The initial uptake of HfCl4 after the inhibitor trimethoxy(propyl)silane (100 Pa; a full layer wherever it stays) on clean Cu(111) vs. amorphous Ta2O5 with 4.7 OH/nm² (gas-phase precursor at a pressure of 10 Pa) was studied in transition-state theory on optB88-vdW//r2SCAN+rVV10 (no better than guessing on published processes) (remark: r2SCAN+rVV10 missed its lab check on sticking probabilities; first steps on ideal surfaces, not a film's selectivity; one patch of a glass that a learned potential made; the limits are for a further step that takes 1 s or no time; the slab has a lower form; this approach missed its lab check on selectivity; uptake on Ta2O5 may be too high), where its log10 uptake-rate ratio, Cu(111) over Ta2O5, at 150 °C (lower bound) equals -8.1, its log10 uptake-rate ratio, Cu(111) over Ta2O5, at 250 °C (lower bound) equals -9.6, its upper limit of log10 of the uptake rate on Cu(111) over that on Ta2O5 at 150 °C equals 0.0 and its upper limit of log10 of the uptake rate on Cu(111) over that on Ta2O5 at 250 °C equals 0.0.